Simulation summary

r2SCAN+rVV10 predicts that the reaction Hf(dmae)2* + 2 F* → Hf vacancy + HfF2(dmae)2(g) (dmae = 2-dimethylaminoethoxide) at a top Hf atom (originally bonded to already come out onto the surface, 6.3 Å from its site, and has 6 F) on fluorinated (-111)-oriented slab of monoclinic HfO2 with 18.3 × 10¹⁴ fluorine atoms per cm² (1.31 nm² supercell with the surface rebuilt) (remark: not checked against measurements; includes a rearrangement of the surface; the last uptake includes an O atom's return to its site; the surface has many rebuilt forms, and lower ones may exist; the surface is metastable, as it has a lower form) has an etch product desorption energy of 4.16 eV.

rev-vdW-DF2//r2SCAN+rVV10 predicts that the reaction AlI3* → Al vacancy + AlI3(g) at a top Al atom (originally bonded to 3 O and 3 F) on fluorinated α-phase Al2O3(0001) with 15.3 F per square nanometre (cell area 1.37 nm²) (remark: not checked against measurements) has an etch product desorption energy of 0.69 eV.